Simulation summary

Compound	Symmetry	System	Functional	Remark	Result	measured
monoclinic Cs2Bi2V2WO12(010) slab	C2/c	-	GGA-PBEsol	may be polar	surface energy γ 0.48 J/m^2	-
trigonal Zn4ZrTi3N8	P3m1	-	r²SCANh	-	theoretical energy gap 2.19 eV	-
rhombohedral Ni10Si2AsO16	R-3m	double counting: following, bands: r2scan, kelvin: 600, wavelength: 5000	r²SCAN+DMFT at 600 K with no U on the anions	-	Eg from paramagnetic DMFT optics 0.0 eV; DMFT reflectance at 5000 nm 63 %; DMFT absorption coefficient at 5000 nm 10.7 per μm; DMFT optical spectral weight below 0.5 eV relative to band theory 8 %; α_sol (flat metal surface, DMFT) 89 %; T_vis of a 10 nm metal film from DMFT 93 %	-
tetragonal hafnium silicon telluride(001) slab	P4/nmm	-	r²SCAN	-	surface energy γ 0.06 J/m^2	-
LuCuTe2	P3m1	(11-20) surface	r²SCAN	-	surface energy γ 0.54 J/m^2	-
rhombohedral Ca3MgZn6N6F2	R3m	-	a learned potential, on a structure that the potential relaxed and DFT didn't	-	volume of the MLFF-optimized structure without DFT optimization 12.09 Å³/atom; MLFF formation energy E_form of the MLFF-optimised structure without DFT re-optimisation -1.040 eV atom⁻¹; machine-learned force field energy above the hull of competing phases (MLFF-optimised geometry, not optimised by DFT) 47 meV atom⁻¹	-
Tl2Sb2O(PO4)2	P-1	(110) surface	r²SCAN	-	surface energy γ 0.07 J/m^2	-
Mo4S7	Pm	-	HSE	-	theoretical Eg^dir 0.06 eV	-
MgZnSe2	Pmn21	-	G0W0@r²SCAN (with r²SCAN's spin-orbit coupling added)	-	theoretical minimum direct band gap (G0W0+SOC) 3.43 eV; theoretical energy difference between the lowest direct and fundamental quasiparticle gaps (G₀W₀ including spin–orbit coupling) 0.00 eV	-
orthorhombic CdSn2O5	Cmcm	-	r²SCAN+rVV10	-	ρ 6.39 g cm⁻³; decomposition energy (negative if stable) 104 meV atom⁻¹; cohesion energy 4.51 eV atom⁻¹	-
orthorhombic TcIrSi3	Pbcn	temperature: 300	r²SCAN	-	maximum directional lattice thermal conductivity at 300 K from the Boltzmann transport equation with r2SCAN 4.67 W/mK; average lattice thermal conductivity κL at 300 K without isotope scattering (Boltzmann transport equation, r2SCAN) 4.01 W/mK; four-phonon (4ph) share of scattering among the phonons responsible for heat transport at 300 K from the Peierls–Boltzmann equation in r2SCAN 11.0 %; phonon mean free path at 50% cumulative lattice thermal conductivity at 300 K (BTE, r2SCAN) 44.9 nm; lattice thermal conductivity κa at 300 K from r2SCAN BTE calculations 3.15 W/mK; lattice thermal conductivity along the c axis at 300 K (BTE, r2SCAN) 4.67 W/mK	-
Au2SbAsTe2	P21/c	-	r²SCAN	-	theoretical Eg^dir 0.68 eV	-
wurtzite aluminium nitride	-	-	DD-r²SCANH	-	DD-r²SCANH Eg(min. direct) − Eg(fundamental) 0.00 eV	-
trigonal Hf2Ti3NbC2N4	P-3m1	-	GGA-PBEsol	-	atomic volume 10.4 Å³/atom	-
orthorhombic Ag2CdGeS4	Pmn21	-	HSEsol	-	atomic volume 22.3 Å³/atom	-
monoclinic CuAsTeSe	P21/c	temperature: 600, bands: hse06, carriers: holes, doping: 19	strained cells' stresses (r²SCAN)	-	longitudinal elastic constant supplied to AMSET 39 GPa	-
trigonal AuSb4Te7	P-3m1	-	r²SCAN+D4	-	net spin moment 0.00 μB per atom	-
orthorhombic ZnSnSe3	C2221	wavelength: 470, thickness: 400, diameter: 20, bias: 0.8, gap: HSE06, bands: semilocal	a photodiode's simulation (drift-diffusion, with HSE06's gap and AMSET on r²SCAN's bands)	-	photodiode f_3dB 35.62 GHz; QE (λ = 470 nm) 100 %; efficiency-bandwidth product 35.59 GHz; saturation photocurrent per unit area 5740.1 A/cm²	-
tetragonal copper cadmium germanium selenide(001) slab	-	-	r²SCAN	-	surface energy γ 0.31 J/m^2	-
rhombohedral silver gallium ditelluride	R3m	-	HSE06+D3	-	theoretical energy gap 0.00 eV	AgGaTe2 (chalcopyrite, I-42d): band gap = 1.32 eV (300 K)
hexagonal MoReB4(21-30) slab	P-6m2	-	r²SCAN	-	surface energy γ 3.47 J/m^2	-
orthorhombic Zn2SbAs(001) slab	P212121	-	r²SCAN+rVV10	-	ionization potential 4.72 eV	-
cubic Ca6Mg2O	Fm-3m	-	phonons alone in r²SCAN, at 300 K	-	electron MFP at 300 K (r²SCAN, incl. SOC correction if any) 6.0 nm; phonon contribution to the electrical resistivity at 300 K 34.81 μΩ·cm	-
cubic copper(II) sulphide	F-43m	-	r²SCAN	-	shear modulus G 18 GPa; elastic modulus (E) 51 GPa	-